DFT results

According to PBE, the (100) surface of YB4 in P4/mbm (10.6 Å film) has an E_surf of 2.47 J m-2. At the PET-OMAD-S (machine-learned potential) level, the (001) surface of pyrite-type PtP2 in Pa-3 (5.7 Å film) shows an E_surf of 1.43 J m-2. According to PBEsol, the (100) surface of orthorhombic TaPtSi2 in Pmn21 (7.0 Å thick film) has an E_surf of 1.95 J m-2. At the PBE level, the (11-20) surface of rhombohedral CaGeSi in R3m (7.8 Å thick film) shows an E_surf of 0.89 J m-2. At the PET-OMat-S (machine-learned potential) level, the (100) surface of ThCr2Si2-type CeNi2As2 (4.0 Å thick film) shows an E_surf of 0.89 J m-2. According to PET-OMat-S (machine-learned potential), the (001) surface of 3C-metallic silver (12.4 Å thick film) has an E_surf of 0.78 J m-2. When Ag (Fm-3m) is measured, the mean surface energy is 1.1 J/m². According to PBE, the (11-20) surface of rhombohedral ordered In0.25Ga0.5Al0.25Sb in R3m (11.0 Å thick film) (remark: doubtful: it includes the strain energy of another functional's geometry) has an E_surf of 0.41 J m-2. According to SevenNet-0 (machine-learned potential), the (11-20) surface of trigonal ordered In0.5Ga0.5P0.5Sb0.5 in P3m1 (6.4 Å thick film) has an E_surf of 0.27 J m-2.